crystal & space group & functional & result \\
\hline
Ba2HfTiS6 & R-3m, no. 166 & r2SCAN & EFG tensor eigenvalue Vzz for Hf -5.92 ×10²¹ V/m²; ηQ(Hf) 0.00; modulus of the hafnium nuclear quadrupole coupling e²Qq/h 483 MHz; highest pure quadrupole resonance frequency of hafnium 103 MHz \\
Cs2SrThSe4 & P2/m, no. 10 & r2SCAN+rVV10 & selenium 4p band centre (filled states only, valence band top at zero) -1.18 eV \\
K3IrCl7 & Cm, no. 8 & r2SCAN+rVV10 & average volume per atom 28 Å^3/atom \\
Rb3NaW2O8 & P-3m1, no. 164 & HSE06 & computed minimum direct band gap 6.54 eV; computed band gap with SOC 6.49 eV; computed direct gap Eg,dir with spin-orbit coupling included 6.52 eV \\